Simulation summary

| compound | symmetry | system | theory | remark | result |
|---|---|---|---|---|---|
| CdTe | - | substitutional silver on the cadmium site paired with substitutional phosphorus on the tellurium site, charge +2, Cs symmetry, atom: the defect's P, with 1 Ag and 2 Te as neighbours | DFT (r2SCAN) | the structure may be metastable in r2SCAN | highest single-atom vibrational wavenumber with all other atoms frozen 288 cm-1; middle principal Einstein frequency of the atom with the rest of the lattice held fixed 247 cm-1; single-atom vibrational frequency in the softest direction with all other atoms frozen 228 cm-1 |
| BN | F4̄3m | substitutional carbon on the boron site paired with substitutional carbon on the boron site, charge 0, C2v symmetry, atom: the other of the defect's two C, with 3 N and 1 C as neighbours | PBEsol at r²SCAN's lattice | - | highest single-atom vibrational wavenumber with all other atoms frozen 1036 cm-1 |
| 4H-SiC | - | substitutional magnesium on the silicon site paired with interstitial fluorine, 4H polytype, charge -1, C1 but nearly Cs symmetry, atom: the defect's Mg, with 1 F, 4 C and 3 Si as neighbours | DFT (r2SCAN) | the structure changed as it relaxed; further local modes may be missing | highest single-atom vibrational wavenumber with all other atoms frozen 523 cm-1; middle principal Einstein frequency of the atom with the rest of the lattice held fixed 456 cm-1; single-atom vibrational frequency in the softest direction with all other atoms frozen 418 cm-1 |
| HfO2 | Pca21 | Si on Hf's site next to interstitial O, charge +1, C1 symmetry, atom: the defect's Si, with 6 O as neighbours | DFT (r2SCAN) | - | highest single-atom vibrational wavenumber with all other atoms frozen 590 cm-1; middle principal Einstein frequency of the atom with the rest of the lattice held fixed 477 cm-1; single-atom vibrational frequency in the softest direction with all other atoms frozen 421 cm-1 |
| AlN | - | substitutional carbon on the nitrogen site paired with substitutional carbon on the nitrogen site, charge +3, Cs symmetry, atom: the other of the defect's two C, with 1 C and 4 Al as neighbours | DFT (r2SCAN) | - | highest single-atom vibrational wavenumber with all other atoms frozen 1025 cm-1; middle principal Einstein frequency of the atom with the rest of the lattice held fixed 527 cm-1; single-atom vibrational frequency in the softest direction with all other atoms frozen 349 cm-1 |
| theta-Al₂O₃ | C2/m | substitutional nitrogen on the oxygen site paired with substitutional silicon on the aluminum site, charge +1, at a 3-fold site of O, C1 symmetry, atom: the defect's N, with 1 Si and 2 Al as neighbours | HSE06 at r²SCAN's lattice | - | highest single-atom vibrational wavenumber with all other atoms frozen 808 cm-1 |
| Cu2O | Pn-3m | Na on Cu's site next to interstitial H, charge +1, C1 symmetry, atom: the defect's H, with 1 O and 1 Na as neighbours | DFT (r2SCAN) | the structure may be metastable in r2SCAN | highest single-atom vibrational wavenumber with all other atoms frozen 3268 cm-1; middle principal Einstein frequency of the atom with the rest of the lattice held fixed 835 cm-1; single-atom vibrational frequency in the softest direction with all other atoms frozen 686 cm-1 |
| zinc-blende SiGe | - | substitutional phosphorus on the germanium site paired with substitutional antimony on the silicon site, an ordered alloy, charge 0, C3v symmetry, atom: the defect's P, with 3 Si as neighbours | DFT (r2SCAN) | - | highest single-atom vibrational wavenumber with all other atoms frozen 368 cm-1; middle principal Einstein frequency of the atom with the rest of the lattice held fixed 367 cm-1; single-atom vibrational frequency in the softest direction with all other atoms frozen 135 cm-1 |
| diamond cubic Si | Fd-3m | S on Si's site next to Se on Si's site, charge +2, C3v symmetry, atom: the defect's S, with 3 Si as neighbours | RPBE at r²SCAN's lattice | - | Einstein wavenumber ν̃_E in the stiffest direction with the remaining atoms held fixed (supercell of 64 sites, one k-point) 305 cm-1 |
| cubic diamond (C) | - | nitrogen substitutional paired with a tin substitutional, charge 0, Cs symmetry, atom: the defect's N, with 2 C and 1 Sn as neighbours | RPBE at r²SCAN's lattice | - | highest single-atom vibrational wavenumber with all other atoms frozen 1041 cm-1 |
| monoclinic ZrO₂ | - | substitutional nitrogen on the oxygen site paired with substitutional silicon on the zirconium site, charge -1, at a 4-fold site of O, C1 symmetry, atom: the defect's Si, with 3 O and 1 N as neighbours | DFT (r2SCAN) | - | highest single-atom vibrational wavenumber with all other atoms frozen 605 cm-1; middle principal Einstein frequency of the atom with the rest of the lattice held fixed 598 cm-1; single-atom vibrational frequency in the softest direction with all other atoms frozen 515 cm-1 |
| cubic Sc₂O₃ | - | substitutional nitrogen on the oxygen site paired with a vacant scandium site, charge +1, C1 symmetry, atom: the defect's N, with 2 O and 2 Sc as neighbours | DFT (r2SCAN) | - | highest single-atom vibrational wavenumber with all other atoms frozen 828 cm-1; middle principal Einstein frequency of the atom with the rest of the lattice held fixed 682 cm-1; single-atom vibrational frequency in the softest direction with all other atoms frozen 212 cm-1 |
| 2H-WS2 | P63/mmc | C on S's site next to a vacancy of S, 2H polytype, at the measured lattice, charge -1, Cs but nearly C3v symmetry, atom: the defect's C, with 3 W as neighbours | DFT (r2SCAN) | - | highest single-atom vibrational wavenumber with all other atoms frozen 763 cm-1; middle principal Einstein frequency of the atom with the rest of the lattice held fixed 757 cm-1; single-atom vibrational frequency in the softest direction with all other atoms frozen 522 cm-1 |
| zircon-type HfSiO₄ | - | silicon-on-hafnium antisite paired with a vacant oxygen site, charge -1, C1 symmetry, atom: the defect's Si, with 3 O as neighbours | HSE06 at r²SCAN's lattice | - | highest single-atom vibrational wavenumber with all other atoms frozen 470 cm-1 |
| fluorite CaF₂ | - | substitutional oxygen on the fluorine site paired with substitutional yttrium on the calcium site, charge +1, Cs symmetry, atom: the defect's O, with 1 Y, 3 Ca and 6 F as neighbours | DFT (r2SCAN) | - | highest single-atom vibrational wavenumber with all other atoms frozen 375 cm-1; middle principal Einstein frequency of the atom with the rest of the lattice held fixed 304 cm-1; single-atom vibrational frequency in the softest direction with all other atoms frozen 259 cm-1 |
| ZnO | - | substitutional lithium on the zinc site paired with substitutional silicon on the zinc site, charge +1, Cs symmetry, atom: the defect's Li, with 4 O as neighbours | DFT (r2SCAN) | further local modes may be missing | highest single-atom vibrational wavenumber with all other atoms frozen 481 cm-1; middle principal Einstein frequency of the atom with the rest of the lattice held fixed 457 cm-1; single-atom vibrational frequency in the softest direction with all other atoms frozen 338 cm-1 |
| bixbyite In₂O₃ | - | substitutional gallium on the indium site paired with substitutional nitrogen on the oxygen site, charge +3, C1 symmetry, atom: the defect's N, with 1 O and 1 Ga as neighbours | DFT (r2SCAN) | - | highest single-atom vibrational wavenumber with all other atoms frozen 1043 cm-1; middle principal Einstein frequency of the atom with the rest of the lattice held fixed 374 cm-1; single-atom vibrational frequency in the softest direction with all other atoms frozen 211 cm-1 |
| zinc-blende InP | F-43m | interstitial P, charge -1, C2 symmetry, atom: the defect's P, with 1 P and 2 In as neighbours | DFT (r2SCAN) | may depend on the cell's size and k-points | highest single-atom vibrational wavenumber with all other atoms frozen 381 cm-1; middle principal Einstein frequency of the atom with the rest of the lattice held fixed 303 cm-1; single-atom vibrational frequency in the softest direction with all other atoms frozen 217 cm-1 |
| Ge | - | carbon substitutional paired with a gallium substitutional, at the measured lattice, charge -1, C3v symmetry, atom: the defect's C, with 3 Ge and 1 Ga as neighbours | DFT (r2SCAN) | - | highest single-atom vibrational wavenumber with all other atoms frozen 507 cm-1; middle principal Einstein frequency of the atom with the rest of the lattice held fixed 507 cm-1; single-atom vibrational frequency in the softest direction with all other atoms frozen 507 cm-1 |
| alpha-quartz SiO₂ | - | substitutional aluminum on the silicon site paired with interstitial potassium, charge 0, C1 symmetry, atom: the defect's Al, with 4 O as neighbours | DFT (r2SCAN) | - | highest single-atom vibrational wavenumber with all other atoms frozen 648 cm-1; middle principal Einstein frequency of the atom with the rest of the lattice held fixed 530 cm-1; single-atom vibrational frequency in the softest direction with all other atoms frozen 484 cm-1 |
| HfZrO₄ | Pc | substitutional nitrogen on the oxygen site paired with substitutional strontium on the hafnium site, polar orthorhombic phase, Hf and Zr in alternate (001) planes, charge -1, at a 4-fold site of O, C1 symmetry, atom: the defect's N, with 1 O, 2 Zr, 1 Hf and 1 Sr as neighbours | DFT (r2SCAN) | - | highest single-atom vibrational wavenumber with all other atoms frozen 706 cm-1; middle principal Einstein frequency of the atom with the rest of the lattice held fixed 617 cm-1; single-atom vibrational frequency in the softest direction with all other atoms frozen 438 cm-1 |